Simulation summary

## BaScCuTe3 (Cmcm)
B3PW91 results
calculated band-gap energy: 1.32 eV

## gadolinium vanadate (No. 88)
PBEsol+SOC results
magnetic moment per atom: 1.16 μ_B/atom

## InGa2Al3Sb6 (No. 25)
DFT-r2SCAN results
crystallographic density Dx: 4.892 g/cm³
average nearest-neighbor distance: 2.678 Å
lattice parameter a: 4.402 Å
b-axis lattice constant: 13.21 Å
c lattice constant: 6.222 Å
avg. NN distance at the Sb site (4 neighbors): 2.696 Å

## Cd3Zn4O7 (No. 160)
DFT-r2SCAN results
remark: doubtful: the gap is so narrow that the bands may be inverted
harmonic average of the effective mass of holes over crystal directions: 0.385 m0

## PdNiAs (P-62m)
optPBE-vdW results
DOS within ~0.2 eV of EF: 0.691 states/eV per atom

## Al4NPAs2 (No. 111), (001) biaxial strain, ε = +2%
DFT-PBEsol results
remark: without LO-TO splitting
highest-frequency Γ mode without LO–TO splitting: 484 cm^-1

## Y2ZnTiO6 (No. 148)
r²SCAN+D3(BJ)-ATM results
harmonic average of the effective mass of holes over crystal directions: 1.042 m0

## β1-divanadium hydride
rev-vdW-DF2 results
volume: 9.5 Å³/atom